Computed values

Within r2SCAN, Li4Y3InS8 [#166] is found to have a ΔE(VB1–VB2) of 0.01 eV.

ZnH2SBr2 [#36] was studied in r²SCAN+rVV10, where its ΔE(VB1–VB2) equals 0.10 eV.